First-principles data

According to DD-PBE0 on HSE06 geometries, N on O's site in cubic Y2O3 (space group Ia-3) (charge 0, spin 1/2, about C1 symmetry, nucleus: O with 4 Y at 2.22 to 2.34 Å, 4.6 Å from the atom with the most spin) has an isotropic ¹⁷O HFCC of -6.42 MHz, an electron–nuclear dipolar coupling constant T for ¹⁷O (A∥ = A<sub>iso</sub> + 2T) of -2.53 MHz, a ¹⁷O quadrupolar coupling constant C<sub>Q</sub> of -0.71 MHz and a local spin population from Voronoi analysis of 0.014 electrons. At the HSE06 level, Ge on Al's site next to a vacancy of Al in alpha-Al2O3 (space group R-3c) (charge +1, spin 3/2, about C3 symmetry, nucleus: O with 3 Al at 1.87 to 1.94 Å, with the most spin, mean of 3 alike) (remark: a state with opposed spins is lower; the ground state is unsure) shows an isotropic ¹⁷O HFCC of -16.0 MHz, an electron–nuclear dipolar coupling constant T for ¹⁷O (A∥ = A<sub>iso</sub> + 2T) of -40.8 MHz, a ¹⁷O quadrupolar coupling constant C<sub>Q</sub> of -13.2 MHz, a η<sub>Q</sub> of 0.22, a local spin population from Voronoi analysis of 0.790 electrons and a local s-channel spin population (PAW-sphere projection) of 0.012 electrons. According to r2SCAN on HSE06 geometries, Mo<sub>Hf</sub> in monoclinic HfO<sub>2</sub> (space group No. 14) (charge -2, spin 1, about C1 symmetry, nucleus: O with 2 Hf at 1.98 to 2.07 Å and 1 Mo at 2.17 Å, 2.17 Å from the atom with the most spin) (remark: this charge is never the stable one; in a test radical the isotropic part was over 25% off the all-electron value) has an isotropic ¹⁷O HFCC of 0.99 MHz and an electron–nuclear dipolar coupling constant T for ¹⁷O (A∥ = A<sub>iso</sub> + 2T) of -1.04 MHz. According to r2SCAN on HSE06 geometries, H<sub>i</sub>–O<sub>i</sub> in monoclinic ZrO<sub>2</sub> (space group No. 14) (charge 0, spin 1/2, about C1 symmetry, nucleus: O with 3 Zr at 2.04 to 2.13 Å, 2.38 Å from the atom with the most spin) (remark: this charge is never the stable one; in a test radical the isotropic part was over 25% off the all-electron value) has an isotropic ¹⁷O HFCC of -27.3 MHz and an electron–nuclear dipolar coupling constant T for ¹⁷O (A∥ = A<sub>iso</sub> + 2T) of -14.1 MHz. At the HSE06 level, Ga<sub>Si</sub> in quartz (SiO<sub>2</sub>) (space group No. 154) (charge 0, spin 1/2, about C1 symmetry, nucleus: O with 1 Si at 1.60 Å and 1 Ga at 1.77 Å, 2.79 Å from the atom with the most spin) (remark: HSE06, which gave the structure, may spread the hole too far) shows an isotropic ¹⁷O HFCC of -8.56 MHz, an electron–nuclear dipolar coupling constant T for ¹⁷O (A∥ = A<sub>iso</sub> + 2T) of -7.63 MHz, a ¹⁷O quadrupolar coupling constant C<sub>Q</sub> of -4.92 MHz, a η<sub>Q</sub> of 0.27, a local spin population from Voronoi analysis of 0.042 electrons and a local s-channel spin population (PAW-sphere projection) of 0.001 electrons. According to PBEsol on HSE06 geometries, a vacancy of O in hexagonal La2O3 (space group P-3m1) (charge -1, spin 1/2, on the O site with 6 La at a mean 2.73 Å, about C3v symmetry, nucleus: O with 4 La at 2.35 to 2.45 Å, 4.63 Å from the atom with the most spin, mean of 3 alike) (remark: this charge is never the stable one; the defect's images may have set the spin's place) has an isotropic ¹⁷O HFCC of -1.51 MHz, an electron–nuclear dipolar coupling constant T for ¹⁷O (A∥ = A<sub>iso</sub> + 2T) of -0.24 MHz, a ¹⁷O quadrupolar coupling constant C<sub>Q</sub> of -0.49 MHz and a local spin population from Voronoi analysis of 0.004 electrons. According to HSE06, Au<sub>Zn</sub> in ZnO (charge +2, spin 1/2, about Cs symmetry, nucleus: O with 1 Au at 2.03 Å and 3 Zn at 2.04 to 2.10 Å, 3.13 Å from the atom with the most spin) has an isotropic ¹⁷O HFCC of -2.31 MHz, an electron–nuclear dipolar coupling constant T for ¹⁷O (A∥ = A<sub>iso</sub> + 2T) of -3.47 MHz, a ¹⁷O quadrupolar coupling constant C<sub>Q</sub> of -7.49 MHz, a η<sub>Q</sub> of 0.03, a local spin population from Voronoi analysis of 0.011 electrons and a N<sub>p</sub>↑ − N<sub>p</sub>↓ in the atom's PAW sphere of 0.011 electrons. According to DD-PBE0 on HSE06 geometries, Au<sub>Ga</sub> in InGaZnO<sub>4</sub> (space group No. 10) (Ga and Zn ordered in rows, charge +1, spin 1/2, about Cs symmetry, nucleus: O with 2 Ga at 1.90 Å and 1 Zn at 2.02 Å, 2.64 Å from the atom with the most spin, mean of 2 alike) has an isotropic ¹⁷O HFCC of -2.45 MHz, an electron–nuclear dipolar coupling constant T for ¹⁷O (A∥ = A<sub>iso</sub> + 2T) of -3.68 MHz, a ¹⁷O quadrupolar coupling constant C<sub>Q</sub> of 4.94 MHz and a local spin population from Voronoi analysis of 0.018 electrons. According to HSE06, O<sub>i</sub>–O<sub>i</sub> in ordered Hf<sub>0.5</sub>Zr<sub>0.5</sub>O<sub>2</sub> (space group No. 7) (polar orthorhombic phase, Hf and Zr in alternate (001) planes, charge -1, spin 1/2, about C1 symmetry, nucleus: O with 1 O at 1.43 Å, 2 Zr at 2.09 to 2.14 Å and 1 Hf at 2.69 Å, part of the defect, 3.09 Å from the atom with the most spin) (remark: this charge is never the stable one) has an isotropic ¹⁷O HFCC of 0.12 MHz, an electron–nuclear dipolar coupling constant T for ¹⁷O (A∥ = A<sub>iso</sub> + 2T) of -0.34 MHz, a ¹⁷O quadrupolar coupling constant C<sub>Q</sub> of -17.6 MHz, a η<sub>Q</sub> of 0.26 and a local spin population from Voronoi analysis of 0.000 electrons. According to HSE06, Vac<sub>Ti</sub> in antiferrodistortive SrTiO<sub>3</sub> (charge -1, spin 1/2, about C1 symmetry, nucleus: O with 1 O at 1.32 Å and 2 Sr at 2.49 to 2.50 Å, part of the defect and with the most spin) (remark: this charge is never the stable one; the state is in doubt; some of the distortion may be the host's own) has an isotropic ¹⁷O HFCC of -47.6 MHz, an electron–nuclear dipolar coupling constant T for ¹⁷O (A∥ = A<sub>iso</sub> + 2T) of -89.4 MHz, a ¹⁷O quadrupolar coupling constant C<sub>Q</sub> of 16.2 MHz, a η<sub>Q</sub> of 0.82, a local spin population from Voronoi analysis of 0.516 electrons and a local s-channel spin population (PAW-sphere projection) of 0.009 electrons. According to HSE06, Al<sub>Ga</sub>–O<sub>i</sub> in monoclinic Ga<sub>2</sub>O<sub>3</sub> (charge +1, spin 1/2, on the Ga site with 6 O at a mean 2.00 Å, about C1 symmetry, nucleus: O with 3 Ga at 1.79 to 1.92 Å, 3.55 Å from the atom with the most spin) has an isotropic ¹⁷O HFCC of -2.42 MHz, an electron–nuclear dipolar coupling constant T for ¹⁷O (A∥ = A<sub>iso</sub> + 2T) of -2.59 MHz, a ¹⁷O quadrupolar coupling constant C<sub>Q</sub> of 6.78 MHz, a η<sub>Q</sub> of 0.20, a local spin population from Voronoi analysis of 0.012 electrons and a N<sub>p</sub>↑ − N<sub>p</sub>↓ in the atom's PAW sphere of 0.011 electrons. According to DD-PBE0 on HSE06 geometries, Ge<sub>Ti</sub> in anatase TiO<sub>2</sub> (charge +1, spin 1/2, about Cs symmetry, nucleus: O with 1 Ge at 1.88 Å and 2 Ti at 1.93 to 2.04 Å, 2.64 Å from the atom with the most spin, mean of 2 alike) has an isotropic ¹⁷O HFCC of -6.86 MHz, an electron–nuclear dipolar coupling constant T for ¹⁷O (A∥ = A<sub>iso</sub> + 2T) of -8.25 MHz, a ¹⁷O quadrupolar coupling constant C<sub>Q</sub> of -3.77 MHz and a local spin population from Voronoi analysis of 0.047 electrons. At the PBEsol on HSE06 geometries level, F<sub>O</sub> in alpha-quartz GeO<sub>2</sub> (charge 0, spin 1/2, about C1 symmetry, nucleus: O with 2 Ge at 1.73 to 1.76 Å, 3.42 Å from the atom with the most spin) (remark: this charge is never the stable one) shows an isotropic ¹⁷O HFCC of -21.2 MHz, an electron–nuclear dipolar coupling constant T for ¹⁷O (A∥ = A<sub>iso</sub> + 2T) of -0.67 MHz, a ¹⁷O quadrupolar coupling constant C<sub>Q</sub> of -7.45 MHz and a local spin population from Voronoi analysis of 0.014 electrons. According to PBEsol on HSE06 geometries, Cu<sub>In</sub> in bixbyite In<sub>2</sub>O<sub>3</sub> (space group No. 206) (charge 0, spin 1, on the In site with 6 O at a mean 2.18 Å, about S6 symmetry, nucleus: O with 1 Cu at 2.06 Å and 3 In at 2.16 to 2.22 Å, 2.06 Å from the atom with the most spin, mean of 6 alike) has an isotropic ¹⁷O HFCC of -19.3 MHz, an electron–nuclear dipolar coupling constant T for ¹⁷O (A∥ = A<sub>iso</sub> + 2T) of -12.7 MHz, a ¹⁷O quadrupolar coupling constant C<sub>Q</sub> of -2.97 MHz and a local spin population from Voronoi analysis of 0.159 electrons. At the r2SCAN on HSE06 geometries level, O<sub>N</sub>–H<sub>i</sub> in Si<sub>2</sub>N<sub>2</sub>O (space group No. 36) (charge -1, spin 1/2, about C1 symmetry, nucleus: O with 2 Si at 1.63 Å, part of the defect, 3.88 Å from the atom with the most spin) (remark: this charge is never the stable one; in a test radical the isotropic part was over 25% off the all-electron value) shows an isotropic ¹⁷O HFCC of -2.56 MHz and an electron–nuclear dipolar coupling constant T for ¹⁷O (A∥ = A<sub>iso</sub> + 2T) of -0.34 MHz.